{"compound": "Bi6 Ca1 In8", "space_group": "R-3", "method": "r2SCAN+rVV10", "V_zz at the Ca nucleus [×10²¹ V/m²]": 0.76, "Ca quadrupolar asymmetry parameter η_Q": 0.00, "modulus of the calcium nuclear quadrupole coupling e²Qq/h [MHz]": 0.746, "maximum calcium nuclear quadrupole resonance (NQR) frequency [MHz]": 0.160, "V_zz at the Bi nucleus [×10²¹ V/m²]": -21.9, "Bi quadrupolar asymmetry parameter η_Q": 0.31}
{"compound": "Cu3 Nb1 Se2 Te2", "space_group": "Cmm2", "method": "r2SCAN+rVV10", "V_zz at the Nb nucleus [×10²¹ V/m²]": 1.05, "Nb quadrupolar asymmetry parameter η_Q": 0.43, "modulus of the niobium nuclear quadrupole coupling e²Qq/h [MHz]": 8.15, "maximum niobium nuclear quadrupole resonance (NQR) frequency [MHz]": 1.34, "V_zz at the Te nucleus [×10²¹ V/m²]": -9.32, "Te quadrupolar asymmetry parameter η_Q": 0.05}
{"compound": "Br1 Ca1 P1 Yb1", "space_group": "R3m", "method": "r2SCAN+rVV10", "V_zz at the Ca nucleus [×10²¹ V/m²]": 1.49, "Ca quadrupolar asymmetry parameter η_Q": 0.00, "modulus of the calcium nuclear quadrupole coupling e²Qq/h [MHz]": 1.47, "maximum calcium nuclear quadrupole resonance (NQR) frequency [MHz]": 0.315, "V_zz at the P nucleus [×10²¹ V/m²]": 1.57, "P quadrupolar asymmetry parameter η_Q": 0.00}
{"compound": "Ga1 Pd1 Sr1", "space_group": "Pnma", "method": "DFT-r2SCAN", "V_zz at the Sr nucleus [×10²¹ V/m²]": 1.94, "Sr quadrupolar asymmetry parameter η_Q": 0.17, "modulus of the strontium nuclear quadrupole coupling e²Qq/h [MHz]": 14.3, "maximum strontium nuclear quadrupole resonance (NQR) frequency [MHz]": 2.37, "V_zz at the Pd nucleus [×10²¹ V/m²]": 4.97, "Pd quadrupolar asymmetry parameter η_Q": 0.19}
{"compound": "C10H8Cl2N2S2Sn", "space_group": "C2/c", "method": "r2SCAN+rVV10", "V_zz at the N nucleus [×10²¹ V/m²]": -3.99, "N quadrupolar asymmetry parameter η_Q": 0.60, "modulus of the nitrogen nuclear quadrupole coupling e²Qq/h [MHz]": 1.97, "maximum nitrogen nuclear quadrupole resonance (NQR) frequency [MHz]": 1.77, "V_zz at the Sn nucleus [×10²¹ V/m²]": -8.36, "Sn quadrupolar asymmetry parameter η_Q": 0.07}
{"compound": "Co3 Cu1 Mg2", "space_group": "R-3m", "method": "DFT-r2SCAN", "V_zz at the Mg nucleus [×10²¹ V/m²]": -0.27, "Mg quadrupolar asymmetry parameter η_Q": 0.00, "modulus of the magnesium nuclear quadrupole coupling e²Qq/h [MHz]": 1.28, "maximum magnesium nuclear quadrupole resonance (NQR) frequency [MHz]": 0.384, "V_zz at the Co nucleus [×10²¹ V/m²]": -3.96, "Co quadrupolar asymmetry parameter η_Q": 0.78}
{"compound": "B1 Ba1 Ga2 Ir2", "space_group": "P4/mmm", "method": "DFT-r2SCAN", "V_zz at the Ba nucleus [×10²¹ V/m²]": -8.23, "Ba quadrupolar asymmetry parameter η_Q": 0.00, "modulus of the barium nuclear quadrupole coupling e²Qq/h [MHz]": 47.0, "maximum barium nuclear quadrupole resonance (NQR) frequency [MHz]": 23.5, "V_zz at the Ga nucleus [×10²¹ V/m²]": -0.45, "Ga quadrupolar asymmetry parameter η_Q": 0.00}
{"compound": "Hf1 Ni1 Ru1 Zn1", "space_group": "Pmmm", "method": "DFT-r2SCAN", "V_zz at the Hf nucleus [×10²¹ V/m²]": 8.36, "Hf quadrupolar asymmetry parameter η_Q": 0.57, "modulus of the hafnium nuclear quadrupole coupling e²Qq/h [MHz]": 682, "maximum hafnium nuclear quadrupole resonance (NQR) frequency [MHz]": 141, "V_zz at the Ni nucleus [×10²¹ V/m²]": 3.28, "Ni quadrupolar asymmetry parameter η_Q": 0.82}